Simulation summary

Crystal & Space group & Theory & Remark & ΔH$_f$ [eV/atom] \\
\hline
Tl$_3$PBr$_6$ & Fm$\bar{3}$m & GGA-PBEsol & doubtful: it includes the strain energy of another functional's geometry & -0.64 \\